rVV10 run on monoclinic C7H8N4S [P21, #4] finished: bulk modulus B = 14 GPa
PBEsol run on cubic TlY3 [Pm-3m, #221], (111) in-plane biaxial strain of -0.75% finished: lowest zone-centre optic mode frequency (negative when imaginary) = 85.81 1/cm
r2SCAN run on tetragonal Al4CoLa2Ru3 [P-4m2, #115], same cell size and shape as La2Ru3CoGa4 finished: elastic stiffness constant C33 = 153.7 GPa, elastic stiffness constant C44 = 13.86 GPa, Poisson's ratio (Hill) = 0.378, speed of sound (longitudinal, polycrystalline) = 4.738 km/s, polycrystalline transverse sound velocity = 2.097 km/s, Debye temperature from elastic wave velocities = 266.8 K
PBEsol run on triclinic CdHg2Se2Te3Zn2 [P1, #1], Cm configuration, 54% heteroatomic pairs finished: volume per atom = 29.3 Å3/atom
r2SCAN run on Sc2Ag2Cu2InGa [P-4m2] finished: formation energy per atom = -0.32 eV per atom
r2SCAN run on trigonal BaK2MnO8V2 [P-3m1, #164] finished: computed electronic band gap = 2.20 eV
HSE12s run on trigonal Ag2In2MgSr [P-3m1, #164] finished: volume per atom = 25.4 Å3/atom
PBEsol run on tetragonal GeMn2Se4 [I-42m, #121] finished: maximum local spin moment = 3.883 Bohr magnetons, magnetocrystalline anisotropy K per atom (K > 0 for an easy axis) = -0.107 meV per atom, magnetocrystalline anisotropy energy per unit volume (positive values favor an easy axis) = -0.717 MJ/m³, orbital magnetic moment of the most magnetic element = 0.016 Bohr magnetons